formula	space group	case	method	remark	result
PbHg3Se2Te2	Cm, #8	-	r²SCAN	-	CBM effective mass 0.24 m_0
Na2PtI6	R-3	-	r2SCAN+D3(BJ)	-	calculated band gap 1.23 eV
Bi2Se2IBr	Pm, #6	-	rVV10	-	atomic volume 34.3 Å³ per atom
SrHfO3	Cmcm	+1.5% biaxial strain in the (010) plane	PBEsol	without LO-TO splitting	highest phonon wavenumber at q = 0 (without LO–TO splitting) 796 cm⁻¹